Calculated properties

Q: What does r2SCAN+rVV10 shifted to the HSE06 gap give for CsAcSeS (space group R3m)?
A: The refractive index at 589 nm (across c) is 2.24 and the refractive index at 589 nm (along c) is 2.17.

Task: estimate the r2SCAN result for Sc2Cr4Fe3C3 (space group C2/c).
Answer: formation energy -0.15 eV/atom

Task: estimate the r2SCAN+rVV10 result for BaAgSe₂ (space group P4/nmm).
Answer: absorption of a small sphere in water (400 to 700 nm) 9.5 μm²/μm³ and absorption of a small sphere in water (700 to 1350 nm) 24 μm²/μm³

Task: estimate the r2SCAN shifted to the HSE06 gap result for CuZnF₅ (space group P2₁/c).
Answer: refractive index at 589 nm (at 22° from a) 1.86, refractive index at 589 nm (at 42° from c) 1.91 and refractive index at 589 nm (along b) 1.92